Simulation summary

[DFT (r2SCAN)] BaB12H12 [P31c], (10-10) surface, ending in H (out of BH2) over half a plane of H, BH (out of BH2) and BH, from the bulk band edges: E_vac − E_CBM = 1.66 eV
[DFT (r2SCAN)] V2Hf [No. 98], (101)-oriented surface, 3 V termination above Hf and, on the other side, Hf termination above V: surface energy averaged over both terminations = 2.14 J m-2, isotropic part of the mean tensile surface stress = -0.1 N/m
[r2SCAN with HSE06 band edges] YVO4 [I41/amd], N on O's site, in the growth that favours it most (remark: further charges may be stable): formation energy in the +3 charge state with the Fermi level at the valence band maximum = -1.22 eV, formation energy in the +2 charge state with the Fermi level at the valence band maximum = -0.52 eV, formation energy in the +1 charge state with the Fermi level at the valence band maximum = 1.29 eV, formation energy in the 0 charge state with the Fermi level at the valence band maximum = 2.92 eV, formation energy in the -1 charge state with the Fermi level at the valence band maximum = 5.19 eV
[hybrid DFT (HSE06)] AlAgSeS [No. 9], (010)-oriented surface, AgSe termination above Al, from the bulk band edges: IP = 6.56 eV
[r2SCAN with HSE06 band edges] P4ON6 [Pnnm], interstitial N: number of unpaired electrons in the +1 charge state = 0.00, number of unpaired electrons in the 0 charge state = 1, number of unpaired electrons in the -1 charge state = 0.00, number of unpaired electrons in the -3 charge state = 0.00
[r2SCAN+rVV10] CaSb2 [P21/m], (10-1) surface, ending in Sb over Sb and, on the other side, ending in Sb over Ca: surface energy averaged over both terminations = 0.82 J m-2, isotropic part of the mean tensile surface stress = 0.3 N/m
[DFT (r2SCAN)] Zn3CdS4 [No. 215]: E_form = -0.92 eV/atom
[r2SCAN+rVV10 with HSE06 band edges] BiMgBa2Sb [No. 36], V_Ba, 4a site, fractional coordinates 0, 0.03, 0, growth limit where the defect forms most readily: formation energy with the Fermi level at midgap = 1.87 eV